{"compound": "MnCo4Pd", "space_group": "P2/m", "system": "Au substituting for Pd, 1 in 6", "method": "r2SCAN meta-GGA", "a-axis lattice constant [angstrom]": 4.396, "lattice parameter b [angstrom]": 2.642, "lattice parameter c [angstrom]": 6.314, "mean dopant-site bond length (CN = 12) [angstrom]": 2.642, "relative change in mean atomic volume [%]": 0.537}